DFT (r2SCAN) run on PdNi2P, thin film exposing the (010) face, ~8 Å thick, indexed on the ordered crystal's axes, outermost Pd replaced by Rh finished: D(E) averaged from about 0.2 eV below to about 0.2 eV above E_F = 0.697 states/eV per atom
BLYP+D3 run on Ag3AsS4 (Pmn21), (100) surface, 11.6 Å film finished: E_vac − E_VBM = 5.3 eV